We ran r²SCAN on GaY₅Se₄ in I4/m, #87 and found that its shortest Y–Ga bond length is 2.82 Å and its shortest Y–Se bond length is 2.89 Å.

We ran r²SCAN on Cu₉Mg₂Sm in P6₃/mmc, #194 and found that its NN Cu–Cu separation is 2.45 Å, its shortest Mg–Cu bond length is 2.86 Å and its shortest Sm–Cu bond length is 2.88 Å.

We ran r²SCAN on PaCuBO₅ in C2/c, #15 and found that its shortest B–O bond length is 1.48 Å, its shortest Cu–O bond length is 1.93 Å and its shortest Pa–O bond length is 2.06 Å.

We ran r2SCAN+rVV10 on NpCaKBr₆ in P3̄1c, #163 and found that its shortest Ca–Br bond length is 2.88 Å, its shortest Np–Br bond length is 2.90 Å and its shortest K–Br bond length is 3.24 Å.

We ran r²SCAN on Pt₆MgSb in P4/mmm, #123 and found that its shortest Mg–Pt bond length is 2.78 Å, its NN Pt–Pt separation is 2.78 Å and its shortest Pt–Sb bond length is 2.81 Å.

When YInMo2O8 in P-3m1 is calculated with r2SCAN+U, the shortest Mo–O bond length is 1.72 Å, the shortest Y–O bond length is 2.24 Å and the shortest In–O bond length is 2.92 Å.

When Zn₅MoTi₆ in Cmmm, #65 is calculated with r²SCAN, the shortest Ti–Zn bond length is 2.67 Å and the shortest Ti–Mo bond length is 2.68 Å.

When Cd₂EuAs₂ in P3̄m1, #164 is calculated with r2SCAN+rVV10, the shortest Cd–As bond length is 2.71 Å and the shortest Eu–As bond length is 3.11 Å.